Computed values

AlCoU (space group P-62m), (10-10) slab, film thickness 22.3 Å
functional: SevenNet-l3i5 (machine-learned potential)
surface energy σ: 1.51 J m⁻²

digallium pentatelluride (space group I4/m), (101) slab, film thickness 10.3 Å
functional: hybrid DFT (HSE06)
CBM depth below vacuum: 4.08 eV